Computed values

compound  symmetry  case  method  density of states within about 0.4 eV of the Fermi level [states/eV per atom]
ZrIrGa2  Cmcm, #63  neutral antisite Ga on the Ir sublattice (Ga_Ir), 32-atom supercell  PBEsol  0.327
Hf4IrAu  P4/mmm, #123  In on the Au site (In_Au), 25% In-doped  r2SCAN+SOC  0.546
SrPd4Ag  F-43m  neutral Ag vacancy, 24-atom cell  PBEsol  0.606
AuCu4  Immm, #71  -  HISS  0.211